DFT results

Within DFT-r2SCAN, an O atom (neighbours Ga at 1.86 Å (which has 4 O), Zn at 1.96 Å (4 O), Ga at 2.02 Å (5 O), In at 2.46 Å (5 O); 2.75 Å from the defect) at an O vacancy holding one H (charge -1; as H on metal; the missing O was bonded to 1 In and 2 Ga; nearest metals Ga at 1.9 Å, In at 2.0 Å, Ga at 2.5 Å, Zn at 2.7 Å and In at 3.1 Å) in amorphous 1:2:1 indium-gallium-zinc oxide (remark: such values missed their lab check; a learned potential made the glass; metals trap two of the electrons, and in HSE06 such forms are almost never as stable as charge +1; includes a lasting rearrangement of the glass) is found to have a quadrupole coupling C_Q of ¹⁷O of 2.51 MHz and a field-gradient asymmetry η of 0.64.

Within r²SCAN ΔSCF, a Ta atom (bonded to 6 O at 1.87 to 2.18 Å; bonded to the added O; 3.2 Å into the amorphous Ta2O5 from the electrode's outer plane) at interstitial O (1.8 Å into the amorphous Ta2O5 from the electrode's outer plane) in a stack of amorphous Ta2O5 between TiN(001) electrodes with 5.2 more O per nm² (remark: atoms' shifts narrowly missed their lab check; one small model of the interface; includes a wider rearrangement of the stack; without the defect, a final state screened by an electron from the metal, up to 1 eV under the poorly screened one; a final state screened by an electron from the metal, up to 1 eV under the poorly screened one) is found to have a core-level Ta 4f binding-energy shift (relative to the same atom without the defect) of -0.01 eV.

Within r²SCAN+rVV10, one V atom on free-standing pristine monolayer 1T-PtSe2 (remark: this method missed its lab check; at its deepest site the atom has taken the place of one Pt, which it pushed off) is found to have a binding energy (at its deepest site, against the free atom, positive if bound) of 4.31 eV and an energy relative to bulk V (at its deepest site) of 0.60 eV.

the reaction Pt(MeCp)(CH3)3(g) + 3/4 HCHO(g) → Pt(s) + cyclo[C(CH2)CHCHCHCH](g) + 3/2 C2H2(g) + 3/4 CO(g) + 17/4 H2(g) was studied in optB88-vdW//rev-vdW-DF2 (remark: this method missed its lab check, putting depositions too far uphill), where its electronic reaction energy equals 4.95 eV, its reaction free energy with each gas at 1 bar (200 °C) equals 0.47 eV, its reaction free energy with each gas at 1 bar (300 °C) equals -0.26 eV and its reaction free energy with each gas at 1 bar (400 °C) equals -1.00 eV.

Within DD-r²SCAN, a nearest-neighbor H$_{\mathrm{i}}$–S$_{\mathrm{As}}$ pair in ZB GaAs (spin magnetic moments of 0 and 1 μB in charge states +2 and +1, respectively, metastable in charge state +1) (remark: one charge is never the lowest (negative U); the pair isn't bound at some charges; such barriers missed their lab check, and real ones can be far lower) is found to have a Marcus capture barrier (electron capture at charge +2) of 0.01 eV, a classical capture barrier from the configuration-coordinate curves (hole capture at charge +1) of 0.16 eV and a Marcus capture barrier (hole capture at charge +1) of 0.17 eV.

Within DFT-r2SCAN, an O atom (neighbours Zn at 1.85 Å (which has 4 O), Zn at 1.91 Å (4 O), Zn at 1.94 Å (4 O); 3.01 Å from the defect) at an O vacancy holding one H (charge -1; as H on metal; the missing O was bonded to 2 In, 1 Ga and 1 Zn; nearest metals In at 2.0 Å, In at 2.2 Å, Zn at 2.5 Å, Ga at 3.0 Å and Zn at 3.1 Å) in amorphous In-Ga-Zn oxide (In:Ga:Zn = 2:1:3) (remark: such values missed their lab check; a learned potential made the glass; metals trap two of the electrons, and in HSE06 such forms are almost never as stable as charge +1) is found to have a quadrupole coupling C_Q of ¹⁷O of 5.86 MHz and a field-gradient asymmetry η of 0.25.

The etch step (*Ge)GeBr3 + Br(g) → *Ge• + GeBr4(g) (Br• breaking the last Ge-Ge back bond; once the site has reacted with 2 HBr) on Ge(100) 2×1 with both atoms of every dimer bearing one H (lateral cell area of 1.28 nm²) was studied in RPBE//r²SCAN+rVV10 (remark: r2SCAN+rVV10 missed its lab check on barriers; a barrierless path may exist; a structure isn't fully relaxed; its electronic state is in doubt; semilocal DFT tends to lower or remove radicals' barriers), where its overall barrier (largest rise from any state to a later one, desorption included) equals 0.14 eV.

Within DFT-PBEsol, an open step edge running parallel to [11$\bar{2}$] on Ti-terminated (111) terraces of TiN (Fm$\bar{3}$m) (one-layer unreconstructed step of the (7 11 9) vicinal (terraces 13.4 Å), PBEsol second-ranked edge termination at midway chemical potentials, lowest-coordinated Ti has 2 neighbours, stoichiometric, for the 2-fold Ti atom, 2.53 Å neighbour cutoff) is found to have an outward displacement from the bulk site (normal to the vicinal surface) of -0.20 Å, a mean change in its bond lengths from the bulk of -7.0 % and a centre of its occupied d states (relative to the Fermi level) of -2.15 eV.

The nearest metal to an H on metal at an O vacancy holding two H (charge +2) in amorphous ternary oxide containing indium and zinc in a mole ratio of 1 to 2 was studied in HSE06 ΔSCF on r²SCAN geometries (remark: not checked against measurements; a learned potential made the glass; without the cell's charged background, about 0.2 eV higher per unit of positive charge), where its core-level Zn 2p binding-energy shift (relative to its element's mean in the defect-free film, mean over 6 sites where that is Zn) equals 0.48 eV, its core-level Zn 2p binding-energy shift (relative to its element's mean in the defect-free film, lowest of 6 sites where that is Zn) equals 0.37 eV and its core-level Zn 2p binding-energy shift (relative to its element's mean in the defect-free film, highest of 6 sites where that is Zn) equals 0.70 eV.

Within ωB97M-V/C-PCM//B3LYP-D4, the aqueous oxidation of the Si-C bond in SiF$_{3}$-CH$_{2}$SiH$_{3}$, a cluster model of SiC or SiCO, by peracetic acid (explicit solvation by 3 extra waters, 1 molar etchant, oxidation in more than one elementary step) (remark: this method missed its lab check; probably too high, as this functional overestimates saddles with a long O-O bond) is found to have a Gibbs energy of the second transition state relative to the separated reactants (C-O forms, Si-C breaks and O-O breaks, 25 °C) of 147.2 kJ/mol.

An O atom (bonded to 2 In, 1 Ga and 1 Zn; to 2 In and 1 Ga without the defect; 2.94 Å from the defect) at an O vacancy holding two H (charge 0; as two H on metals; the missing O was bonded to 1 In, 1 Ga and 1 Zn; nearest metals Ga at 1.7 Å, Zn at 2.1 Å, In at 2.2 Å, Zn at 3.4 Å and Ga at 3.5 Å) in amorphous In-Ga-Zn oxide (In:Ga:Zn = 2:1:2) was studied in LAK on r²SCAN geometries (remark: such values missed their lab check; a learned potential made the glass), where its quadrupole coupling C_Q of ¹⁷O equals -2.80 MHz.

Ba$_{\mathrm{Ge}}$ in Ge$_{4}$SeS$_{3}$ (P$\bar{1}$) (ordered alloy, Wyckoff position 2i, coordinated by 3 S at an average distance of 2.44 Å) was studied in DD-RSH-CAM, where its only stable charge equals 0.00 e.

An In atom (bonded to 6 O; 2.44 Å from the defect) at interstitial H (charge -1; as a hydroxyl; nearest metals In at 2.4 Å, In at 2.6 Å, In at 2.8 Å, In at 2.8 Å and In at 3.5 Å) in amorphous ternary oxide containing indium and gallium in a mole ratio of 3 to 1 was studied in HSE06 on r²SCAN geometries (remark: such values missed their lab check, which had only other elements; a learned potential made the glass; it may ionize in a larger cell; metals trap two of the electrons, and in HSE06 such forms are almost never as stable as charge +1; includes a lasting rearrangement of the glass), where its quadrupole coupling C_Q of ¹¹⁵In equals -147 MHz.

Within ωB97M-V//ωB97X-D3(BJ), the gas-phase dissociative ionization e⁻ + TeCl(NEt2) → TeCl⁺ + NEt2 + 2 e⁻ (remark: not checked against measurements) is found to have a thermochemical threshold energy at 0 K of 10.79 eV.

Within DD-r²SCAN, a nearest-neighbor H$_{\mathrm{i}}$–Ti$_{\mathrm{Hf}}$ pair in ferroelectric orthorhombic HfO$_{2}$ (ground-state configuration in each charge state) (remark: not checked against measurements) is found to have a transition level above valence band (0/-2) of 4.75 eV, a pressure coefficient of the transition level's height above the valence band (0/-2) of 11 meV/GPa and a pressure coefficient of the transition level's depth below the conduction band (0/-2) of 0 meV/GPa.

Within HSE06 on r²SCAN geometries, an O atom (bonded to 1 In and 3 Zn; 3.39 Å from the defect) at an O vacancy holding one H (charge -1; as H on metal; the missing O was bonded to 1 Ga and 3 Zn; nearest metals Zn at 1.5 Å, Ga at 1.7 Å, Zn at 2.0 Å, Zn at 2.3 Å and Ga at 3.4 Å) in amorphous 1:3:6 indium-gallium-zinc oxide (remark: such values missed their lab check; a learned potential made the glass; metals trap two of the electrons, and in HSE06 such forms are almost never as stable as charge +1) is found to have a quadrupole coupling C_Q of ¹⁷O of 1.58 MHz.